Simulation summary

VSnPtS6 [P3m1, #156] by PET-OMat-S (machine-learned potential) (remark: doubtful: it includes the strain energy of another functional's geometry) => formation energy -0.5 eV/atom
LaIrZn [P-62m, #189] by optB86b-vdW (remark: doubtful: it includes the strain energy of another functional's geometry) => formation energy -0.6 eV/atom
Mo4Rh3Ni3 [P3m1] by optPBE-vdW (remark: doubtful: it includes the strain energy of another functional's geometry) => formation energy 0.1 eV/atom
Fe2Co4AlSi [P4/nmm, #129] by DFT-PBEsol => formation energy -0.4 eV/atom
Cr2Ru [Fd-3m] by hybrid DFT (HSE06) (remark: doubtful: it includes the strain energy of another functional's geometry) => formation energy 0.8 eV/atom
KAlTe2 [Immm] by r2SCAN+D3(BJ) (remark: doubtful: it includes the strain energy of another functional's geometry) => formation energy -0.9 eV/atom
TiGe2O6 [P-31m, #162] by RPA@r2SCAN => formation energy -2.3 eV/atom
TaSiC2 [P3m1, #156] by MS2 (remark: doubtful: it includes the strain energy of another functional's geometry) => formation energy 0.1 eV/atom
CuInSe2 [R-3m, #166] by SevenNet-l3i5 (machine-learned potential) => formation energy -0.3 eV/atom [lab value: CuInSe2 (I-42d): formation enthalpy = -200 kJ/mol]
zinc-blende InN by vdW-DF-C09 => formation energy -0.2 eV/atom [lab value: InN (P63mc): formation enthalpy = -4.8 kcal/mol (298 K)]
CaLaFe4Ge4 [P4/mmm, #123] by hybrid DFT (HSE06) (remark: doubtful: the cell isn't fully relaxed) => formation energy -0.4 eV/atom
NaBaP [F-43m] by DFT (LDA) => formation energy -0.8 eV/atom
ordered In0.5Al0.5P0.5Sb0.5 [P-4m2, #115] by mBEEF => formation energy -0.3 eV/atom
Ge2Si [P63/mmc] by DFT-PBEsol => formation energy 0.3 eV/atom
Li8Sn [I4/mmm, #139] by mBEEF => formation energy -0.2 eV/atom
SnIn2Se4 [R3m, #160], R3m configuration, 30% heteroatomic pairs by PET-MAD-S 1.6 (machine-learned potential) (remark: doubtful: it includes the strain energy of another functional's geometry) => formation energy -0.6 eV/atom
NaHgF3 [R3c, #161] by hybrid DFT (HSE06) => formation energy -2.0 eV/atom
Sc2RhCu [Fm-3m] by vdW-DF3-opt1 => formation energy -0.7 eV/atom
TaPt6Pb [Cmmm], Cmmm order by DFT (r2SCAN) => formation energy -0.4 eV/atom
KLiWO4 [I-4, #82] by DFT-PBEsol => formation energy -2.2 eV/atom
CoAlY [Pnma, #62] by DFT-PBEsol => formation energy -0.5 eV/atom
ordered V3Sn0.5Ge0.5 [Pm-3, #200] by DFT (r2SCAN) => formation energy -0.2 eV/atom
Sr3In3Ge2NbO14 [P321, #150] by DFT (r2SCAN) => formation energy -2.5 eV/atom
FeCo2Pt3 [Cm, #8] by DFT-PBEsol => formation energy 0.0 eV/atom